Compound & Symmetry & Case & Method & Remark & Result \\
\hline
substrate-free alpha-Ga$_2$O$_3$ film (R$\bar{3}$c corundum) with (01$\bar{1}$2) orientation and 7 layers of cations & - & indexed on a 5.0 × 5.0 × 13.4 Å cell, bare & one-shot HSE06 on r2SCAN+rVV10 orbitals and geometries & not checked against measurements; the k-mesh can miss a band edge & ionisation energy (face with the higher vacuum level) 8.46 eV; ionisation energy (face with the lower vacuum level) 7.14 eV; electron affinity (face with the higher vacuum level) 4.98 eV; electron affinity (face with the lower vacuum level) 3.66 eV; calculated band gap (counting any surface states) 3.48 eV \\
α-quartz silica & - & phosphorus replacing oxygen (PO), charge 0, spin 1/2, about C1 symmetry, nucleus: O with 2 Si at 1.61 to 1.62 Å, 3.35 Å from the atom with the most spin & HSE & - & isotropic ¹⁷O hyperfine coupling a -9.36 MHz; axial ¹⁷O hyperfine coupling b (A∥ = a + 2b) -1.63 MHz; quadrupole coupling eQVzz/h of ¹⁷O -5.45 MHz; field-gradient asymmetry η 0.25; net spin on the atom (in its Voronoi cell) 0.021 electrons; net s spin on the atom (in its PAW sphere) 0.001 electrons \\
the reaction W((CH3)3CN)2(N(CH3)2)* → W((CH3)3CN)2* + N(CH3)2* on W(110) & - & - & rev-vdW-DF2 & this method missed its lab check & activation barrier from the adsorbed reactant 0.96 eV \\
amorphous Al2O3 with 7.2 F per nm² & - & F atom (bonded to C, and to Al of the surface) of intact adsorbed CHF3, coverage 0.90 per nm² & HSE06 ΔSCF on r2SCAN+rVV10 geometries & not checked against measurements; one small patch, and a learned potential made the glass; the surface is metastable, as it has a lower form & core-level F 1s binding-energy shift (relative to F bonded to C in gaseous CHF3) 0.36 eV \\
gaseous CrS2 & - & name: chromium disulfide & PBE0-D3(BJ)//ωB97X-D3(BJ) & not checked against measurements & vertical ionization energy 8.75 eV; adiabatic ionization energy (the cation is rearranged) 6.56 eV; anion vertical detachment energy 3.67 eV \\
a-Si$_3$N$_4$ with 4.3 NH$_2$/nm² and 4.3 NH/nm² & - & reaction N-H* + Ru(tmm)(CO)3 → N-Ru(CO)3(tmm·H)* (Ru(tmm)(CO)3 = tricarbonyl(trimethylenemethane)ruthenium) at a full inhibitor layer of 2,2,6,6-tetramethyl-3,5-heptanedione (enol) (bound by Hthd + NH2* → C11H19O2* + NH3; 1.7 per nm²), 1.16 nm² cell, gas at 10 Pa & transition-state theory on rev-vdW-DF2//r2SCAN+rVV10 & not checked against measurements; from a constrained structure, not a true saddle; its edge-sharing tetrahedra may be unusually reactive; one patch of a glass that a learned potential made; the slab has a lower form; with estimated vibrations & log10 of the rate constant of the reaction from the adsorbed state in s⁻¹ (250 °C) -29.6 \\
amorphous Ta$_2$O$_5$ with 4.7 OH/nm² & - & bis(tert-butylimido)bis(dimethylamido)molybdenum adsorbed, 1.27 nm² cell & rev-vdW-DF2//r2SCAN+rVV10 & not checked against measurements; a lower, reacted state exists; crowded by its periodic images; one patch of a glass that a learned potential made; the slab has a lower form & molecular adsorption energy (negative if bound) -1.61 eV \\
gas-phase ion-pair formation e⁻ + SiCpCl → SiCp⁺ + Cl⁻ + e⁻ & - & - & CCSD(T)//ωB97X-D3(BJ) & not checked against measurements & thermochemical threshold energy at 0 K 5.91 eV \\
MoCp(CO)(NO) adsorbed on Mo(111) & - & - & RPBE//rev-vdW-DF2 & the same calculation in rev-vdW-DF2 missed its lab check & formation energy (against Mo(s), CH4(g), H2O(g), NH3(g) and H2(g)) 7.96 eV \\
wurtzite gallium nitride & - & interstitial platinum atom (Pt$_\text{i}$), net spin 0 μB at charge +2 and 1 μB at charge +1 & HSE06 + one-dimensional multiphonon theory & such values missed their lab check badly, and real capture can be far faster & direct multiphonon capture cross-section at 300 K (hole capture at charge +1) 8.3e-18 cm²; direct multiphonon capture cross-section at 150 K (hole capture at charge +1) 6.7e-19 cm²; direct multiphonon capture cross-section at 450 K (hole capture at charge +1) 2.3e-17 cm²; direct multiphonon capture coefficient at 300 K (hole capture at charge +1) 8.3e-11 cm³/s; activation energy of the capture cross-section near 300 K (hole capture at charge +1) 0.08 eV \\
H segregated at the Σ3 (112)[1$\bar{1}$0] symmetric tilt grain boundary in fcc Ir & - & one solute atom per 0.72 nm² & r²SCAN & not checked against measurements & free-surface segregation energy from an interstitial site in bulk Ir (negative if bound) (solute at its most stable site on either fracture surface) -1.91 eV \\
bare TiN(100) surface & - & O atom (bonded to C, and to Ti of the surface) of intact adsorbed HCOOH, coverage 0.86 per nm² & r2SCAN ΔSCF on r2SCAN+rVV10 geometries & not checked against measurements; at best metastable, as a reacted form is lower & core-level O 1s binding-energy shift (relative to O bonded to C in gaseous HCOOH, after adding the adsorbate-free surface's work function) -3.51 eV; initial-state part of the O 1s shift (relative to O bonded to C in gaseous HCOOH, after adding the adsorbate-free surface's work function) 0.18 eV; final-state (screening) part of the O 1s shift (relative to O bonded to C in gaseous HCOOH, after adding the adsorbate-free surface's work function) -3.69 eV \\
elementary step NH$_2$N* → NH$_2$* + N* over Mo/N-terminated β-Mo$_2$N(001) & - & - & optB88-vdW//rev-vdW-DF2 & the same calculation in rev-vdW-DF2 missed its lab check & activation barrier from the adsorbed reactant 0.21 eV \\
rutile germanium dioxide & - & tungsten replacing germanium (WGe), in its lowest form at each charge & HSE & the supercell may bias an open shell's anisotropy; not checked against measurements & slope of the formation energy with tensile biaxial strain in the (001) plane (charge 0) -80 meV/%; slope of the formation energy with tensile strain under uniaxial stress along [100] (charge 0) -22 meV/% \\
polar Pca2₁ ZrO$_2$ containing Sc on 6.25% of cation sites together with compensating O-site vacancies on 1.56% of O sites & - & (001) film at +2% biaxial strain, one quasi-random Zr30Sc2O63 cell & r²SCAN & not checked against measurements & mean static permittivity (at fixed strain) 28.2; static permittivity normal to the film (at fixed strain) 30.1; mean optical permittivity 4.96; static permittivity along the long axis a (at fixed strain) 22.5; static permittivity along b (at fixed strain) 32.0; static permittivity along the polar axis c (at fixed strain) 30.1 \\
splitting of CH$_3$NH* into CH$_3$* + NH* on the mixed cobalt/silicon-terminated CoSi$_2$(110) surface & - & - & harmonic transition-state theory on optB88-vdW//rev-vdW-DF2 & the same calculation in rev-vdW-DF2 missed its lab check on barriers & log10 of the forward rate constant in s⁻¹ (200 °C) -8.3; log10 of the forward rate constant in s⁻¹ (300 °C) -4.5; log10 of the forward rate constant in s⁻¹ (400 °C) -1.8; log10 of the backward rate constant in s⁻¹ (300 °C, per site at unit coverages) -8.5 \\
otherwise clean Si(001)-(2×1) with one subsurface Ge atom directly below the reaction site & - & reaction SiH2* → SiH* + H* (decomposition of an adsorbed fragment; the group's H moves to a surface Si atom that is bonded to its site) bridging neighbouring atoms of two dimers in one row (Si and Si), 2.36 nm² cell & HSE06-D3(BJ)//r2SCAN+rVV10 & r2SCAN+rVV10 missed its lab check on barriers; a state with two lone dangling bonds may have a lower, spin-polarized form & activation barrier 1.04 eV; reverse barrier 0.74 eV \\
amorphous multicomponent oxide with In, Ga and Zn cations in a mole ratio of 5:1:6 & - & In atom (neighbours O at 2.06, 2.07, 2.13, 2.24 and 2.26 Å; nearest metal Zn at 3.00 Å; 4.82 Å from the defect) at an O vacancy (charge +1; the missing O was bonded to 2 In and 2 Zn; nearest metals In at 2.0 Å, Zn at 2.0 Å, In at 2.5 Å, Zn at 2.7 Å and Zn at 3.1 Å) & HSE06 on r2SCAN geometries & not checked against measurements; a learned potential made the glass; it may ionize in a larger cell; this method's Ga and In couplings were 30 to 70% too small in two measured radicals; the isotropic part lacks core polarization; this form is never the stable one in HSE06 & isotropic ¹¹⁵In hyperfine coupling 175 MHz; principal ¹¹⁵In hyperfine value (smallest in size) 172 MHz; principal ¹¹⁵In hyperfine value (middle in size) 173 MHz; principal ¹¹⁵In hyperfine value (largest in size) 180 MHz \\
H2 adsorbed on Si/Ti-terminated Ti5Si3(0001) & - & - & rev-vdW-DF2 & the program warned about an electronic state & shortest bond from adsorbate H to surface Ti 2.03 Å; H-H bond length within the adsorbate 0.80 Å \\
bcc W(110) / Ti-terminated C49 TiSi2(010) junction & - & listed from the bottom up, matched at 9:5 surface cells, strained by up to 1.8%, close-packed rows parallel & PBEsol + Landauer transport & the same calculation in r2SCAN missed its lab check on sharp joins of pure metals; an idealized interface; may not be converged; a lower structure may exist & specific resistance 10.3 fΩ m²; mean electron reflection probability (incident from the lower W) 91.4 %; mean electron reflection probability (incident from the upper TiSi2) 66.6 %; Landauer conductance per area 0.07684 ×10¹⁵ S/m² \\
amorphous multicomponent oxide with In, Ga and Zn cations in a mole ratio of 10:1:1 & - & O atom (neighbours Zn at 1.88 Å (which has 3 O), In at 2.10 Å (5 O), In at 2.17 Å (6 O); 2.61 Å from the defect) at interstitial H (charge -1; as H on metal; nearest metals In at 1.8 Å, In at 2.0 Å, Ga at 3.2 Å, In at 3.3 Å and Zn at 3.5 Å) & HSE06 ΔSCF on r2SCAN geometries & not checked against measurements; a learned potential made the glass; usually not the lowest form at this charge; without the cell's charged background, about 0.2 eV higher per unit of positive charge & core-level O 1s binding-energy shift (relative to its element's mean in the defect-free film) -0.64 eV \\
interstitial F in a stack of amorphous HfO2 between Ru(0001) electrodes & - & 2.1 Å from the electrode's outer plane at interface 1, 10.5×10¹³ per cm² & HSE & one site in one model; includes a wider rearrangement of the stack; run without spin; not checked against measurements & formation energy at the electrode's Fermi level (against F2 molecules) -4.52 eV \\
S at the Rh/TiN coincidence phase boundary with (111) planes facing each other and N-terminated TiN & - & substituting for Rh 0.9 Å from the interface plane, one solute atom per 1.00 nm², matched at 16:13 surface cells, rotated by 13.9°, TiN strained by -0.4% and -0.4% & r²SCAN & not checked against measurements; an idealized interface, with no sites tried inside the TiN & segregation energy from a substitutional site in bulk Rh (negative if bound) -0.47 eV \\
WO$_2$F(ads) → WO$_2$(ads) + F(ads) on Si-terminated tetragonal WSi$_2$(112) & - & - & harmonic transition-state theory on RPBE//rev-vdW-DF2 & the surface itself rearranges & log10 of the backward rate constant in s⁻¹ (300 °C, per site at unit coverages) 1.8 \\
Ag substituting for one Si atom 4.2 Å beneath the Ru/Si-terminated (110) surface of CsCl-type RuSi & - & - & RPBE on rescaled rev-vdW-DF2 geometries & the same calculation in rev-vdW-DF2 missed its lab check on pure metals & substitution energy (Ag taken from solid Ag, Si returned to solid Si) 2.94 eV \\
[Cu(SO$_3$)(H$_2$O)$_3$] dissolved in water & - & square pyramidal, doublet, ligand bound by 2 O; ligand, in any protonation state: sulfite & B3LYP-D4/C-PCM with no outer waters & - & highest harmonic wavenumber 3835 cm-1 \\
AlN(0001), with NH2 on three in four of the top Al atoms and NH3 on the rest & - & reaction NH2* + Hacac → acac* + NH3 (Hacac = acetylacetone (enol)), 1.00 nm² cell & HSE06-D3(BJ)//r2SCAN+rVV10 & not checked against measurements; the polar slab has an unscreened field & reaction energy (from the separated reactants to the separated products) 0.73 eV \\
amorphous In-Ga-Zn oxide (In:Ga:Zn = 2:2:1) & - & O atom (of a hydroxyl; neighbours Zn at 1.99 Å (which has 4 O), Ga at 2.05 Å (5 O), In at 2.24 Å (4 O); H at 0.977 Å; 0.98 Å from the defect) at interstitial H (charge -1; as a hydroxyl; nearest metals Ga at 2.3 Å, In at 2.4 Å, In at 2.4 Å, Zn at 2.5 Å and Ga at 2.5 Å) & r²SCAN & such values missed their lab check; a learned potential made the glass; it may ionize in a larger cell; metals trap two of the electrons, and in HSE06 such forms are almost never as stable as charge +1 & quadrupole coupling C_Q of ¹⁷O -5.39 MHz; field-gradient asymmetry η 0.71 \\
wurtzite Zn0.67Mg0.33O with uncompensated vacancies on 6.25% of the O sites & - & stress-free, one quasi-random Zn32Mg16O45 cell & GGA-PBEsol & not checked against measurements & lattice constant a 3.215 Å; lattice constant c 5.109 Å \\
solid Zr(C7H7)2Cl2 (C7H7 has SMILES C=Cc1cc[cH-]c1) & - & molecular crystal, space group C2/c, 2 formula units per primitive cell & r2SCAN-D4//rev-vdW-DF2 & the same calculation in rev-vdW-DF2 missed its lab check on differences between like compounds & static sublimation energy (no vibrations) 117.2 kJ/mol; sublimation enthalpy at 298 K 112.6 kJ/mol; D4 dispersion part of the static sublimation energy 64.8 kJ/mol \\
L12 NbRu3 & Pm-3m & r2SCAN structure & r2SCAN + Boltzmann transport with a constant relaxation time & this method missed its lab check on Hall coefficients for a constant mean free path & ordinary weak-field Hall coefficient at 295 K (negative if electron-like) 1.44 ×10⁻¹⁰ m³/C \\
SiMe3(NMe2) adsorbed on a free monolayer of MoS2 & - & coverage 0.72 per nm², intact & r2SCAN+rVV10 & not checked against measurements & adsorption energy (negative if bound) -0.54 eV \\